Pb4Te2SSe [Pmmm] / LDA (VWN) (remark: doubtful: it includes the strain energy of another functional's geometry) / E_mix (ref. Pb4S3Se and Pb4Te3Se, both Pmmm) 50.32 meV/atom